Computed values

With G₀W₀@r2SCAN, we obtain for Sn2GeO6 [P42/mnm] a calculated difference between the direct and fundamental G0W0 band gaps without excitonic effects of 0.00 eV.

Calculations on monoclinic KW<sub>2</sub>O<sub>4</sub>F<sub>5</sub> [P2/c] with G₀W₀@r2SCAN yield a calculated difference between the direct and fundamental G0W0 band gaps without excitonic effects of 1.03 eV.

Calculations on orthorhombic Dy<sub>2</sub>NCl<sub>3</sub> [Pbcn] with G₀W₀@r2SCAN (remark: 4f levels left out) yield a calculated difference between the direct and fundamental G0W0 band gaps without excitonic effects of 0.06 eV.

With G₀W₀@r2SCAN, we obtain for trigonal AlSi<sub>2</sub>S [P-3m1] a calculated difference between the direct and fundamental G0W0 band gaps without excitonic effects of 0.74 eV.

Calculations on triclinic AlSi<sub>2</sub>B<sub>4</sub>O<sub>5</sub>N<sub>4</sub>(OH) [P1] with G₀W₀@r2SCAN yield a calculated difference between the direct and fundamental G0W0 band gaps without excitonic effects of 0.76 eV.